Computed values

Na2SnGeCl6 (R3), -1.5% [1-100] uniaxial strain, lateral dimensions fixed by LMBJ => calculated smallest direct gap 4.593 eV
Cd3PbSe4 (Pmmm) by HSE06 => calculated band gap Eg 0.00 eV
AgPO3 (C2/m) by LDA => calculated band gap Eg 1.02 eV
YScCu2O4 (P-3m1) by LDA+U (remark: doubtful) => hole effective mass mh* harmonically averaged over directions 4.963 m0